Relaxed structures from a DFT study of an O vacancy near the interface of SiO2 on Si0.5Ge0.5(001) strained to Si

They can include metastable forms and reference structures, such as a clean host or a free molecule. Learned potentials proposed many of the starting structures, and made any amorphous part.

A reaction's end (FGe44H7O68Si89), relaxed in r2SCAN:
209
Lattice="10.8886 0 0 0 10.8886 0 0.5626 0.159 30.5215" pbc="T T T"
O 2.859 8.172 0.126
O 8.376 2.677 0.252
Si 4.413 4.145 0.642
Si 1.69 7.093 0.58
Si 3.933 9.332 0.616
Si 1.319 1.264 0.718
Si 9.145 9.111 0.745
Si 7.287 1.547 0.768
Si 9.443 3.795 0.836
Si 7.503 7.361 0.756
Si 2.803 5.403 1.859
Ge 5.62 8.244 1.934
Si 8.31 5.508 1.995
Ge 0.142 8.239 1.964
Si 2.812 10.89 2
Ge 5.729 2.803 2.063
Si 8.286 10.829 2.118
Ge 0.103 2.655 2.179
Ge 4.204 6.779 3.298
Ge 4.216 1.398 3.363
Si 1.533 4.102 3.394
Ge 9.711 6.804 3.428
Si 1.49 9.566 3.428
Si 7.023 4.174 3.478
Si 6.877 9.566 3.479
Ge 9.62 1.281 3.559
Si 2.876 8.188 4.74
Si 2.885 2.782 4.787
Ge 5.552 5.452 4.828
Si 8.303 8.207 4.791
Si 8.322 2.778 4.859
Ge 0.171 5.412 4.852
Ge 0.145 10.824 4.927
Ge 5.532 10.91 4.871
Ge 1.546 1.4 6.223
Ge 6.96 1.41 6.248
Si 4.188 4.104 6.235
Ge 1.567 6.833 6.214
Ge 6.97 6.842 6.22
Si 4.153 9.524 6.217
Si 9.664 4.083 6.259
Si 9.607 9.503 6.269
Si 2.864 5.44 7.647
Si 8.296 5.426 7.615
Ge 0.145 8.187 7.636
Ge 5.574 8.23 7.633
Si 2.837 10.871 7.623
Si 8.286 10.882 7.645
Ge 0.158 2.759 7.667
Ge 5.579 2.794 7.65
Ge 4.174 1.381 9.008
Ge 9.642 6.788 9.025
Si 1.505 9.547 9.04
Ge 9.63 1.368 9.066
Si 1.539 4.099 9.06
Si 6.976 4.116 9.053
Ge 4.2 6.831 9.062
Si 6.942 9.567 9.056
Si 2.881 2.759 10.447
Si 2.848 8.236 10.45
Si 8.296 8.187 10.395
Ge 5.545 10.921 10.442
Si 8.294 2.777 10.466
Ge 5.6 5.438 10.47
Ge 11.018 5.406 10.453
Ge 11.02 10.857 10.473
Ge 1.528 6.805 11.837
Si 9.591 9.502 11.816
Ge 1.557 1.365 11.855
Ge 6.907 1.428 11.874
Si 4.217 4.09 11.862
Si 9.639 4.093 11.88
Ge 7.006 6.83 11.871
Si 4.158 9.612 11.852
Ge 11.048 2.743 13.234
Si 2.899 5.435 13.237
Ge 10.954 8.141 13.211
Ge 5.586 8.286 13.171
Si 8.215 10.831 13.17
Si 8.322 5.428 13.312
Si 2.861 10.913 13.349
Ge 5.554 2.817 13.376
Ge 9.596 1.28 14.497
Si 1.567 4.083 14.611
Ge 4.258 6.897 14.578
Si 1.449 9.455 14.575
Si 6.901 9.568 14.661
Si 6.989 4.162 14.777
Ge 9.636 6.808 14.766
Ge 4.168 1.445 14.852
Si 10.924 10.755 15.852
Si 8.365 2.667 15.983
Si 2.795 8.152 15.979
Ge 11.14 5.395 16.068
Ge 5.757 5.762 16.111
Si 8.246 8.262 16.071
Si 2.996 3.076 16.213
Ge 5.615 10.907 16.184
O 1.072 0.892 16.601
Si 10.081 3.627 17.241
Si 4.055 4.797 17.343
Si 1.994 6.411 17.345
Si 9.454 9.754 17.348
Si 3.972 9.609 17.353
Si 7.318 1.164 17.451
Si 0.807 2.025 17.729
O 2.299 2.679 17.702
Ge 6.934 7.202 17.76
H 3.049 10.552 18.046
O 8.425 10.919 17.96
H 9.646 4.018 18.594
O 4.934 4.085 18.551
O 10.172 8.872 18.552
O 6.721 2.057 18.689
O 1.246 6.964 18.76
Si 5.329 8.562 18.887
O 11.235 1.262 19.079
Si 6.214 3.472 19.321
O 7.481 4.504 19.383
O 9.619 6.383 19.401
Si 10.733 7.575 19.363
Si 8.022 6.034 19.615
O 5.946 9.832 19.747
F 2.874 5.178 19.903
H 2.256 5.883 19.874
O 4.703 7.53 20.014
Si 10.909 1.212 20.656
O 5.721 3.183 20.819
O 11.117 8.083 20.852
O 9.31 1.101 20.979
O 7.792 6.343 21.209
Si 5.627 10.386 21.243
O 0.698 10.731 21.219
O 4.676 0.797 21.276
O 0.603 2.563 21.296
O 3.191 2.904 21.62
Si 4.537 7.642 21.631
Si 4.689 2.353 21.735
Si 10.952 9.366 21.827
O 7.033 10.813 21.899
O 3.03 7.178 22.005
O 4.862 9.186 22.036
Si 8.604 0.152 22.103
O 1.496 4.902 22.144
O 9.359 9.606 22.054
Si 1.728 3.278 22.202
O 5.555 6.685 22.432
Si 7.053 6.124 22.644
Si 2.36 6.022 22.93
O 7.025 4.563 23.096
O 5.269 2.524 23.239
O 0.794 9.087 23.229
O 8.821 0.826 23.55
O 3.556 5.205 23.647
O 1.507 2.697 23.692
O 7.742 6.971 23.846
Si 6.276 3.49 24.063
O 1.467 6.709 24.081
H 1.971 3.112 24.426
Si 0.701 8.072 24.479
O 10.062 7.708 24.772
O 7.315 2.545 24.858
Si 8.161 1.172 24.976
O 5.43 4.316 25.174
Si 4.008 5.074 25.183
Si 8.605 7.21 25.196
O 7.216 10.811 25.438
O 4.132 6.537 25.844
O 1.35 8.748 25.776
O 2.828 4.176 25.85
O 9.384 1.425 26.004
O 8.718 5.804 26.011
O 7.981 8.365 26.157
O 5.461 8.835 26.221
Si 6.91 9.555 26.425
H 2.903 10.634 26.431
O 0.806 2.69 26.679
Si 4.58 7.658 26.923
Si 2.181 9.47 26.956
Si 10.195 2.232 27.137
Si 2.085 3.559 27.145
O 9.384 3.604 27.47
Si 8.993 5.183 27.482
O 3.257 8.375 27.529
O 3.156 2.607 27.886
O 5.303 4.182 27.932
O 6.95 10.168 27.933
O 5.449 6.863 28.049
O 1.671 4.783 28.105
O 1.146 9.97 28.099
O 5.443 1.474 28.242
O 10.22 6.03 28.158
O 7.637 5.352 28.343
O 10.375 1.19 28.372
Si 4.617 2.832 28.536
Si 6.053 5.466 28.612
Si 6.191 0.239 28.994
Si 0.604 5.543 29.048
Si 11.044 10.779 29.089
O 9.931 9.755 29.689
O 1.407 6.744 29.777
H 7.768 7.288 29.846
O 5.103 10.233 29.804
O 7.268 0.912 29.986
O 4.482 3.121 30.125
O 10.912 4.485 30.112
H 2.454 2.321 30.239
O 5.785 5.391 30.217
O 0.948 0.361 30.412

A reaction's end (FGe44H7O68Si89), relaxed in r2SCAN:
209
Lattice="10.8886 0 0 0 10.8886 0 0.5626 0.159 30.5215" pbc="T T T"
O 2.852 8.171 0.145
O 8.365 2.678 0.258
Si 4.387 4.151 0.633
Si 1.684 7.092 0.596
Si 3.921 9.333 0.637
Si 1.307 1.252 0.713
Si 7.272 1.551 0.77
Si 9.435 3.793 0.845
Si 7.487 7.363 0.764
Si 9.128 9.114 0.752
Si 2.791 5.403 1.875
Si 8.297 5.508 1.998
Ge 0.127 8.24 1.969
Ge 5.608 8.242 1.951
Si 2.797 10.891 2.013
Ge 5.707 2.807 2.055
Si 8.269 10.831 2.125
Ge 0.091 2.642 2.183
Ge 4.192 6.777 3.314
Ge 4.204 1.401 3.369
Si 1.52 4.095 3.402
Ge 9.696 6.803 3.433
Si 1.475 9.566 3.436
Si 7.006 4.173 3.477
Si 6.866 9.566 3.493
Ge 9.606 1.277 3.57
Si 2.862 8.191 4.75
Si 2.876 2.78 4.798
Ge 5.544 5.448 4.839
Si 8.294 8.204 4.802
Si 8.307 2.78 4.863
Ge 0.156 5.41 4.856
Ge 0.134 10.822 4.938
Ge 5.519 10.913 4.88
Ge 1.536 1.398 6.235
Si 4.182 4.1 6.247
Ge 1.549 6.835 6.219
Ge 6.961 6.839 6.232
Si 4.141 9.526 6.228
Ge 6.948 1.411 6.258
Si 9.649 4.084 6.266
Si 9.6 9.498 6.28
Si 2.85 5.442 7.643
Si 8.287 5.425 7.632
Ge 5.564 8.23 7.641
Si 2.828 10.872 7.64
Si 8.279 10.88 7.648
Ge 0.146 2.76 7.673
Ge 5.572 2.791 7.671
Ge 11.024 8.188 7.657
Ge 4.169 1.377 9.033
Ge 9.632 6.786 9.046
Ge 9.62 1.365 9.071
Si 1.533 4.104 9.058
Si 6.972 4.115 9.077
Ge 4.181 6.829 9.06
Si 1.497 9.552 9.062
Si 6.938 9.568 9.058
Si 8.28 8.191 10.409
Si 2.873 2.775 10.455
Si 8.293 2.764 10.485
Ge 5.573 5.441 10.473
Ge 11.018 5.401 10.463
Si 2.847 8.235 10.463
Ge 5.552 10.913 10.459
Ge 11.012 10.872 10.491
Ge 1.527 6.803 11.847
Si 9.577 9.512 11.825
Ge 1.551 1.396 11.867
Ge 6.901 1.423 11.905
Si 4.211 4.091 11.885
Si 9.655 4.073 11.89
Ge 6.962 6.84 11.871
Si 4.175 9.596 11.868
Si 8.277 5.399 13.249
Ge 10.946 8.147 13.2
Ge 5.573 8.277 13.244
Si 8.21 10.827 13.208
Ge 11.066 2.757 13.301
Si 2.901 5.444 13.262
Si 2.89 10.943 13.315
Ge 5.54 2.814 13.406
Ge 9.585 1.285 14.539
Si 1.469 9.506 14.498
Si 1.594 4.13 14.683
Ge 9.558 6.787 14.661
Ge 4.226 6.886 14.658
Si 6.899 9.579 14.727
Si 6.988 4.169 14.781
Ge 4.159 1.435 14.893
Si 10.964 10.744 15.829
Si 8.329 2.658 16.029
Ge 11.009 5.432 15.999
Si 2.767 8.255 15.951
Si 8.256 8.198 16.059
Ge 5.766 5.756 16.154
Si 3.003 3.058 16.3
Ge 5.628 10.938 16.277
O 1.082 0.901 16.596
Si 10.068 3.644 17.22
Si 1.66 6.672 17.247
Si 9.538 9.644 17.298
H 2.732 5.669 17.387
Si 3.985 9.601 17.403
Si 4.553 4.323 17.474
Si 7.437 1.089 17.556
Si 0.764 2.023 17.723
O 2.246 2.702 17.762
Ge 6.982 7.15 17.801
O 8.511 10.789 17.853
O 5.729 3.329 18.023
H 3.082 10.524 18.149
H 9.72 4.076 18.582
O 10.116 8.885 18.63
O 1.175 7.11 18.747
F 4.008 4.894 18.875
Si 5.378 8.532 18.903
O 11.151 1.229 19.04
O 7.316 1.762 19.058
Si 6.636 3.201 19.358
O 7.7 4.418 19.518
O 9.646 6.399 19.524
Si 10.713 7.626 19.46
Si 8.07 5.999 19.688
O 6.001 9.826 19.73
O 4.777 7.532 20.06
Si 10.913 1.259 20.635
O 5.742 3.184 20.685
O 11.121 8.145 20.934
O 9.341 1.199 21.048
O 0.659 2.64 21.148
O 4.688 0.817 21.181
O 7.742 6.373 21.245
Si 5.667 10.423 21.206
O 0.715 10.801 21.239
O 3.237 2.969 21.481
Si 4.713 2.375 21.627
Si 4.57 7.699 21.661
O 1.595 4.998 21.886
Si 10.96 9.451 21.873
O 7.045 10.905 21.877
Si 1.775 3.377 22.044
O 3.046 7.302 22.015
O 4.923 9.242 22.041
Si 8.61 0.232 22.13
O 9.366 9.688 22.085
O 5.53 6.723 22.512
Si 7.026 6.145 22.685
Si 2.328 6.098 22.82
O 5.265 2.549 23.142
O 7.004 4.575 23.106
O 0.785 9.192 23.291
O 1.51 2.857 23.548
O 8.787 0.887 23.589
O 3.466 5.257 23.608
O 1.331 6.71 23.928
O 7.729 6.976 23.885
Si 6.22 3.499 24.041
H 1.956 3.268 24.296
Si 0.67 8.085 24.459
O 10.027 7.78 24.788
O 7.218 2.55 24.883
Si 8.098 1.198 25.007
O 5.334 4.322 25.12
Si 3.929 5.11 25.139
Si 8.594 7.233 25.227
O 7.178 10.812 25.447
O 2.751 4.213 25.811
O 4.076 6.559 25.827
O 1.385 8.634 25.782
O 9.306 1.457 26.049
O 8.74 5.826 26.034
O 7.951 8.37 26.196
O 5.431 8.838 26.214
Si 6.876 9.559 26.437
H 2.846 10.608 26.397
O 0.771 2.687 26.662
Si 4.551 7.66 26.918
Si 2.155 9.439 26.95
Si 2.047 3.57 27.115
Si 10.167 2.245 27.157
O 9.384 3.628 27.51
Si 8.99 5.205 27.51
O 3.252 8.386 27.561
O 3.141 2.63 27.84
O 5.308 4.175 27.917
O 6.912 10.172 27.944
O 5.428 6.854 28.026
O 1.636 4.78 28.093
O 1.094 9.948 28.066
O 10.204 6.054 28.203
O 5.405 1.473 28.252
O 10.368 1.196 28.384
O 7.622 5.371 28.35
Si 4.591 2.842 28.52
Si 6.036 5.467 28.604
Si 6.163 0.247 29.007
Si 0.597 5.544 29.063
Si 11.028 10.77 29.083
O 9.91 9.761 29.696
O 1.419 6.736 29.785
O 5.088 10.242 29.83
H 7.742 7.297 29.855
O 7.251 0.926 29.983
O 4.438 3.144 30.106
O 10.917 4.484 30.131
H 2.437 2.316 30.237
O 5.757 5.398 30.207
O 0.966 0.334 30.392

A reaction's end (FGe44H7O68Si89), relaxed in r2SCAN:
209
Lattice="10.8886 0 0 0 10.8886 0 0.5626 0.159 30.5215" pbc="T T T"
O 2.864 8.164 0.129
O 8.38 2.671 0.252
Si 4.41 4.14 0.638
Si 1.693 7.086 0.58
Si 3.937 9.325 0.618
Si 1.32 1.255 0.714
Si 9.147 9.106 0.743
Si 7.289 1.542 0.765
Si 9.447 3.789 0.835
Si 7.505 7.354 0.757
Si 2.805 5.396 1.862
Ge 5.623 8.237 1.936
Si 8.314 5.501 1.995
Ge 0.144 8.233 1.963
Si 2.814 10.883 2
Ge 5.729 2.798 2.058
Si 8.287 10.823 2.116
Ge 0.107 2.647 2.178
Ge 4.207 6.771 3.3
Ge 4.219 1.392 3.362
Si 1.537 4.094 3.396
Ge 9.715 6.798 3.429
Si 1.493 9.558 3.428
Si 7.025 4.167 3.476
Si 6.881 9.56 3.481
Ge 9.623 1.273 3.558
Si 2.88 8.181 4.74
Si 2.89 2.775 4.79
Ge 5.556 5.444 4.83
Si 8.308 8.201 4.793
Si 8.325 2.771 4.857
Ge 0.175 5.405 4.853
Ge 0.148 10.817 4.928
Ge 5.535 10.904 4.871
Ge 1.55 1.392 6.224
Ge 6.964 1.403 6.249
Si 4.193 4.097 6.239
Ge 1.573 6.825 6.216
Ge 6.974 6.834 6.221
Si 4.157 9.517 6.217
Si 9.667 4.075 6.259
Si 9.612 9.496 6.273
Si 8.301 5.418 7.617
Ge 0.151 8.18 7.639
Ge 5.579 8.223 7.634
Si 2.841 10.862 7.624
Si 8.29 10.877 7.649
Ge 0.161 2.752 7.668
Ge 5.585 2.786 7.654
Si 2.87 5.434 7.651
Ge 4.18 1.371 9.009
Ge 9.65 6.778 9.027
Si 1.511 9.54 9.044
Ge 9.634 1.362 9.071
Si 1.544 4.091 9.061
Si 6.984 4.109 9.057
Ge 4.207 6.825 9.067
Si 6.946 9.56 9.057
Si 2.886 2.75 10.448
Si 8.303 8.18 10.392
Ge 5.548 10.911 10.447
Si 8.303 2.773 10.473
Ge 5.607 5.431 10.475
Ge 11.026 5.396 10.457
Si 2.854 8.229 10.457
Ge 11.025 10.851 10.477
Ge 1.536 6.795 11.843
Si 9.597 9.49 11.818
Ge 1.563 1.359 11.859
Ge 6.911 1.421 11.874
Si 4.22 4.082 11.863
Si 9.651 4.087 11.893
Ge 7.018 6.825 11.871
Si 4.161 9.605 11.864
Ge 11.061 2.733 13.249
Si 2.907 5.423 13.244
Ge 10.959 8.129 13.215
Ge 5.595 8.274 13.173
Si 8.22 10.822 13.166
Si 8.338 5.432 13.32
Ge 5.558 2.812 13.376
Si 2.857 10.907 13.361
Ge 9.603 1.261 14.498
Si 1.575 4.081 14.633
Ge 4.272 6.882 14.58
Si 1.454 9.435 14.585
Si 6.91 9.561 14.658
Si 7 4.157 14.767
Ge 9.655 6.803 14.789
Ge 4.172 1.442 14.857
Si 10.921 10.73 15.865
Si 8.372 2.663 15.966
Si 2.804 8.123 15.978
Ge 11.165 5.392 16.104
Ge 5.783 5.755 16.112
Si 8.263 8.275 16.078
Si 3.019 3.085 16.233
Ge 5.612 10.893 16.175
O 1.085 0.887 16.574
Si 10.072 3.62 17.245
Si 3.97 9.596 17.344
Si 7.29 1.187 17.424
Si 4.07 4.84 17.36
Si 1.995 6.433 17.413
Si 9.432 9.779 17.389
Si 0.773 1.99 17.712
O 2.29 2.644 17.73
Ge 6.946 7.212 17.756
H 3.044 10.542 18.03
O 8.398 10.957 17.961
O 6.65 2.107 18.62
H 9.634 3.979 18.605
O 10.081 8.921 18.638
O 4.862 4.162 18.655
O 1.214 7.125 18.696
H 2.164 3.718 18.894
Si 5.33 8.559 18.88
O 11.227 1.232 19.068
Si 6.192 3.504 19.322
F 1.843 4.43 19.443
O 7.467 4.523 19.356
O 9.624 6.385 19.384
Si 10.716 7.605 19.38
Si 8.032 6.043 19.609
O 5.94 9.834 19.739
O 4.724 7.513 20.005
Si 10.907 1.189 20.652
O 5.769 3.159 20.828
O 11.084 8.065 20.888
O 9.308 1.091 20.972
O 7.804 6.332 21.207
Si 5.626 10.384 21.238
O 0.693 10.707 21.212
O 4.672 0.793 21.278
O 0.617 2.527 21.294
O 3.218 2.929 21.54
Si 4.547 7.636 21.62
Si 4.701 2.352 21.726
Si 10.941 9.358 21.846
O 7.03 10.816 21.892
O 3.042 7.177 21.985
O 4.868 9.18 22.028
Si 8.599 0.159 22.108
O 1.526 4.9 22.092
O 9.353 9.614 22.092
Si 1.754 3.282 22.151
O 5.565 6.681 22.423
Si 7.06 6.118 22.641
Si 2.359 6.023 22.894
O 7.025 4.557 23.097
O 5.248 2.536 23.241
O 0.793 9.098 23.248
O 8.803 0.859 23.544
O 1.583 2.7 23.648
O 3.552 5.215 23.634
O 7.747 6.964 23.844
O 1.452 6.698 24.043
Si 6.262 3.495 24.066
H 2.033 3.14 24.377
Si 0.703 8.058 24.477
O 10.064 7.699 24.779
O 7.288 2.547 24.873
Si 8.147 1.18 24.978
O 5.42 4.334 25.17
Si 3.996 5.087 25.171
Si 8.606 7.205 25.197
O 7.214 10.807 25.433
O 2.82 4.182 25.838
O 4.114 6.546 25.841
O 1.364 8.705 25.783
O 9.372 1.429 26.003
O 8.714 5.8 26.015
O 7.981 8.362 26.155
O 5.461 8.833 26.216
Si 6.91 9.552 26.421
H 2.888 10.623 26.414
O 0.803 2.686 26.669
Si 4.579 7.658 26.922
Si 2.18 9.458 26.954
Si 10.194 2.23 27.134
Si 2.081 3.557 27.132
O 9.387 3.602 27.475
Si 8.993 5.18 27.486
O 3.267 8.382 27.542
O 3.156 2.608 27.872
O 5.308 4.174 27.929
O 6.949 10.166 27.929
O 5.452 6.856 28.04
O 1.667 4.778 28.097
O 1.141 9.962 28.093
O 5.436 1.466 28.243
O 10.219 6.028 28.163
O 7.638 5.347 28.348
O 10.377 1.185 28.367
Si 4.614 2.828 28.53
Si 6.053 5.46 28.609
Si 6.191 0.234 28.993
Si 0.606 5.538 29.046
Si 11.043 10.773 29.084
O 9.929 9.751 29.687
O 1.414 6.736 29.776
H 7.769 7.281 29.848
O 5.109 10.226 29.807
O 7.27 0.91 29.982
O 4.475 3.119 30.119
O 10.918 4.48 30.113
H 2.456 2.311 30.235
O 5.779 5.389 30.213
O 0.95 0.353 30.407

A reaction's end (FGe44H7O68Si89), relaxed in r2SCAN:
209
Lattice="10.8886 0 0 0 10.8886 0 0.5626 0.159 30.5215" pbc="T T T"
O 2.879 8.14 0.139
O 8.392 2.649 0.257
Si 4.415 4.129 0.634
Si 1.707 7.065 0.593
Si 3.949 9.302 0.629
Si 1.331 1.222 0.713
Si 9.153 9.085 0.747
Si 7.297 1.524 0.768
Si 9.461 3.763 0.844
Si 7.515 7.331 0.759
Si 2.815 5.375 1.872
Ge 5.635 8.21 1.944
Si 8.326 5.478 1.996
Ge 0.152 8.212 1.966
Si 2.823 10.857 2.006
Ge 5.734 2.78 2.053
Si 8.293 10.801 2.12
Ge 0.118 2.614 2.182
Ge 4.22 6.744 3.31
Ge 4.23 1.368 3.361
Si 1.548 4.064 3.399
Ge 9.725 6.772 3.429
Si 1.503 9.532 3.434
Si 7.037 4.141 3.473
Si 6.892 9.533 3.487
Ge 9.634 1.243 3.564
Si 2.89 8.153 4.746
Si 2.902 2.745 4.792
Ge 5.574 5.413 4.833
Si 8.319 8.172 4.797
Si 8.334 2.744 4.857
Ge 0.183 5.377 4.852
Ge 0.159 10.787 4.935
Ge 5.543 10.878 4.872
Ge 1.564 1.363 6.229
Ge 6.973 1.376 6.248
Si 4.213 4.062 6.239
Ge 1.58 6.795 6.217
Ge 6.989 6.804 6.226
Si 4.168 9.489 6.221
Si 9.678 4.047 6.259
Si 9.624 9.463 6.278
Si 2.887 5.4 7.638
Si 8.315 5.387 7.622
Ge 0.162 8.147 7.648
Ge 5.591 8.194 7.635
Si 2.852 10.831 7.631
Si 8.298 10.848 7.643
Ge 0.173 2.724 7.668
Ge 5.597 2.748 7.666
Ge 4.196 1.326 9.025
Ge 9.665 6.739 9.038
Ge 9.643 1.331 9.063
Si 1.576 4.053 9.051
Si 6.998 4.077 9.062
Ge 4.21 6.793 9.056
Si 1.519 9.512 9.053
Si 6.962 9.531 9.055
Ge 11.073 5.36 10.447
Si 8.317 8.155 10.393
Si 2.895 2.705 10.455
Si 8.322 2.737 10.474
Ge 5.605 5.4 10.463
Si 2.866 8.195 10.456
Ge 11.026 10.826 10.481
Ge 5.563 10.86 10.465
Ge 7.001 6.812 11.846
Si 9.609 9.461 11.828
Ge 1.561 1.322 11.875
Ge 6.931 1.381 11.875
Si 4.229 4.045 11.857
Si 9.713 4.039 11.867
Ge 1.552 6.773 11.854
Si 4.17 9.547 11.883
Si 2.925 5.393 13.244
Si 8.388 5.427 13.202
Ge 10.984 8.116 13.234
Ge 5.586 8.216 13.224
Si 8.228 10.781 13.183
Ge 11.08 2.692 13.3
Ge 5.565 2.768 13.36
Si 2.842 10.84 13.359
Ge 9.635 1.171 14.54
Si 7.117 4.12 14.615
Ge 4.305 6.771 14.645
Si 1.603 4.087 14.66
Ge 9.615 6.787 14.74
Si 1.481 9.368 14.661
Si 6.907 9.533 14.686
Ge 4.137 1.39 14.811
Si 8.382 2.652 15.908
Ge 5.99 5.65 16.017
Si 10.947 10.662 15.975
Ge 11.074 5.365 16.057
Si 2.848 8.029 16.05
Si 8.274 8.257 16.106
Si 3.034 3.013 16.224
Ge 5.562 10.879 16.159
O 1.092 0.886 16.597
Si 10.057 3.591 17.233
Si 4.433 4.544 17.241
Si 7.212 1.253 17.35
Si 3.969 9.565 17.38
H 3.578 5.723 17.49
Si 1.49 6.714 17.483
Si 9.329 9.826 17.471
Si 0.813 2.018 17.726
O 2.3 2.691 17.706
O 8.325 0.171 17.838
Ge 6.943 7.153 17.759
H 3.014 10.492 18.049
O 0.59 7.853 18.222
H 9.614 4.014 18.572
O 6.743 2.064 18.682
O 5.025 4.059 18.685
F 1.921 5.851 18.771
Si 5.345 8.531 18.9
O 9.495 9.161 18.979
O 11.238 1.219 19.056
Si 6.322 3.44 19.41
Si 10.402 7.889 19.426
O 7.575 4.479 19.462
O 9.577 6.483 19.486
Si 8.006 6.042 19.67
O 5.967 9.817 19.734
O 4.766 7.505 20.055
Si 10.945 1.256 20.642
O 5.865 3.115 20.908
O 11.097 8.21 20.851
O 9.355 1.172 20.997
O 0.674 2.634 21.175
Si 5.674 10.392 21.228
O 4.693 0.783 21.285
O 7.741 6.35 21.257
O 0.749 10.819 21.283
O 3.273 2.948 21.532
Si 4.578 7.662 21.664
Si 4.738 2.334 21.754
O 7.078 10.859 21.85
O 1.616 4.967 21.922
Si 10.991 9.458 21.885
O 3.053 7.269 22.024
Si 8.63 0.24 22.121
Si 1.799 3.349 22.078
O 4.951 9.194 22.057
O 9.413 9.712 22.167
O 5.532 6.673 22.505
Si 7.03 6.112 22.7
Si 2.357 6.063 22.846
O 7.012 4.549 23.148
O 5.237 2.514 23.288
O 0.852 9.123 23.264
O 8.761 0.965 23.552
O 1.53 2.819 23.578
O 3.506 5.23 23.626
O 7.731 6.962 23.888
O 1.372 6.667 23.971
Si 6.234 3.493 24.114
H 1.993 3.216 24.323
Si 0.7 8.05 24.461
O 10.047 7.754 24.756
Si 8.121 1.202 25.008
O 7.241 2.56 24.964
O 5.374 4.357 25.181
Si 3.95 5.107 25.164
Si 8.617 7.217 25.217
O 7.217 10.795 25.427
O 2.781 4.188 25.823
O 4.064 6.564 25.839
O 1.389 8.622 25.788
O 9.353 1.425 26.03
O 8.768 5.811 26.026
O 7.989 8.359 26.188
O 5.466 8.82 26.209
Si 6.91 9.547 26.425
H 2.85 10.605 26.374
O 0.797 2.664 26.669
Si 4.572 7.658 26.921
Si 2.171 9.436 26.944
Si 2.071 3.546 27.124
Si 10.19 2.222 27.151
O 9.399 3.603 27.493
Si 9.008 5.183 27.5
O 3.281 8.402 27.561
O 3.161 2.603 27.852
O 5.32 4.156 27.926
O 6.943 10.163 27.93
O 5.442 6.838 28.026
O 1.661 4.761 28.096
O 1.117 9.944 28.066
O 10.222 6.025 28.202
O 5.427 1.451 28.255
O 7.638 5.35 28.336
O 10.378 1.178 28.384
Si 4.611 2.818 28.527
Si 6.053 5.449 28.602
Si 6.19 0.223 29.002
Si 0.616 5.52 29.063
Si 11.043 10.753 29.082
O 9.93 9.735 29.691
O 1.434 6.713 29.786
O 5.12 10.208 29.821
H 7.775 7.263 29.85
O 7.276 0.9 29.981
O 4.464 3.118 30.114
O 10.94 4.454 30.128
H 2.466 2.281 30.236
O 5.781 5.378 30.207
O 0.972 0.316 30.397
